crystal	case	functional	remark	electron affinity [eV]
WSeTe	sheet	HSE06@PBE	doubtful	2.98
AlSe	sheet, -2% biaxial strain in its plane	r²SCAN	-	3.81
ScSbSe3	sheet	GGA-PBEsol	doubtful	5.09
SnInBiTe4	sheet	r²SCAN	doubtful	4.90
SnMoS4	sheet, +0.8% biaxial strain in its plane	optPBE-vdW	-	6.00
WSSe	sheet	GGA-PBEsol	doubtful	3.99
Sb4SSeTe4	sheet, uniaxial ε = +1% along the shortest lattice translation	GGA-PBEsol	doubtful	4.16
Sn2HfS6	sheet, under an in-plane biaxial strain of +1.2%	GGA-PBEsol	-	5.70
platinum(IV) oxide	sheet, keeping the SnO2 lattice	HSE06@PBE	-	5.06
hafnium disulphide	sheet	HSE06@PBE	-	4.69
MoWO6	sheet, under an in-plane biaxial strain of -0.8%	GGA-PBEsol	doubtful	7.15
Ge2SeTe	sheet, εxx = +3%, other strain components zero, x ∥ shortest lattice vector	GGA-PBEsol	doubtful	3.82
ScGeBiTe4	sheet	mTASK	doubtful	4.71
TiHf3S8	sheet	TM	-	5.49
americium(III) oxybromide	sheet	LDA+U+SOC	-	4.33
tungsten disulphide	sheet, under an in-plane biaxial strain of +0.5%	GGA-PBEsol	-	3.90